{"formula": "reaction Ru(Me-amd)2(CO)2* → Ru(Me-amd)2(CO)* + CO* on Ru(0001) precovered with 4.4 C2H5 per nm²", "case": "1.59 nm² cell, Me-amd: N,N'-dimethylacetamidinate", "xc": "optB88-vdW//rev-vdW-DF2", "remark": "the same calculation in rev-vdW-DF2 missed its lab check on clean surfaces' barriers; the barrier may be too high, as the path starts above the reactants' lowest state; the layer rearranges into a higher form than its reference, and a lower one may exist; the search may have missed a lower arrangement of the layer", "apparent activation energy relative to the gas-phase reactant [eV]": -1.68}
{"formula": "loss of one H atom from adsorbed CH₃CH₂OH to the Ir(111) surface, leaving CH₂CH₂OH* and H*, at a chlorine precoverage of 7.8 atoms per nm²", "case": "supercell area of 1.03 nm²", "xc": "r2SCAN+rVV10//rev-vdW-DF2", "remark": "the same calculation in rev-vdW-DF2 missed its lab check on clean surfaces' barriers; the barrier may be too high, as the path starts above the reactants' lowest state; the search may have missed a lower arrangement of the layer", "apparent activation energy relative to the gas-phase reactant [eV]": 0.44, "coverage-induced shift of the transition-state energy from its clean-surface value, both relative to the gas phase [eV]": 0.89}